| crystal | symmetry | theory | calculated electronic band gap [eV] |
|---|---|---|---|
| Ga₄Al₂Te₃S₃ | #8 | r²SCAN+rVV10 | 1.58 |
| Fe5Te2I8 | Cm | r²SCAN+U+rVV10 | 0.46 |